According to GFN1-xTB (tight binding), Ge3Si7 (space group Imm2) (+1% uniaxial strain along [010]) has a lowest zone-center optical phonon frequency (negative if imaginary) of 69.37 cm⁻¹.